DFT results

* Cu2CdGeTe3S (Cm): r2SCAN+rVV10 stiffness coefficient c46 -0.7 GPa
* ZrTa2Ru (Immm): r²SCAN stiffness coefficient c44 95.5 GPa, stiffness coefficient c55 75.2 GPa, stiffness coefficient c66 79.9 GPa
* trigonal Au1 C1 N1 Zr3 (P-3m1, #164): r²SCAN stiffness coefficient c11 304 GPa, stiffness coefficient c12 122 GPa, stiffness coefficient c13 120 GPa, stiffness coefficient c33 306 GPa, stiffness coefficient c44 54.7 GPa, stiffness coefficient c14 -9.0 GPa
* orthorhombic Al1 As1 Zr2 (Amm2, #38): r²SCAN stiffness coefficient c44 66.0 GPa, stiffness coefficient c55 60.9 GPa, stiffness coefficient c66 129 GPa
* orthorhombic Co1 Cu1 F7 (Imma, #74): r2SCAN+U stiffness coefficient c44 26.0 GPa, stiffness coefficient c55 22.6 GPa, stiffness coefficient c66 37.4 GPa
* monoclinic Al1 Ti3 W1 (C2/m, #12): r²SCAN stiffness coefficient c11 253 GPa, stiffness coefficient c12 78.9 GPa, stiffness coefficient c13 80.2 GPa, stiffness coefficient c22 232 GPa, stiffness coefficient c23 121 GPa, stiffness coefficient c33 208 GPa
* orthorhombic Ag3 Y1 (Pmmn, #59): r²SCAN stiffness coefficient c44 31.9 GPa, stiffness coefficient c55 16.8 GPa, stiffness coefficient c66 26.0 GPa
* orthorhombic Mn5 N4 O1 (Immm, #71): r²SCAN stiffness coefficient c44 124 GPa, stiffness coefficient c55 85.2 GPa, stiffness coefficient c66 126 GPa